Simulation summary

According to RPBE ΔSCF on r2SCAN+rVV10 geometries, a surface Ru atom (bonded to H and 9 Ru; 1.2 Å below the adsorbate-free surface's top heavy atom; one of 2 alike) beside intact adsorbed ZnEt2 on (2×2)-O/Ru(0001) (0.25 ML, hcp hollow) (surface concentration Γ = 0.57 nm⁻²) (remark: its lab check passed, but had no case like this; at best metastable, as a reacted form is lower) has a BE(Ru 3d5/2) relative to the Fermi edge with single-line experimental calibration of 279.58 eV and a Ru 3d5/2 CLS relative to the substrate component of -0.41 eV. According to PBEsol ΔSCF on r2SCAN+rVV10 geometries, a surface Ru atom (bonded to H, 6 Al and 4 Ru, and to C and Pt of the adsorbate; 0.3 Å above the adsorbate-free surface's top heavy atom) beside intact adsorbed Pt(MeCp)Me3 on bare, unpassivated (110) RuAl (surface concentration Γ = 1.00 nm⁻²) (remark: its lab check passed, but had no case like this; partly dissociated, with a bond stretched by over 18%; its calibration, in a metal, may not carry over; at best metastable, as a reacted form is lower) has a BE(Ru 3d5/2) relative to the Fermi edge with single-line experimental calibration of 279.03 eV.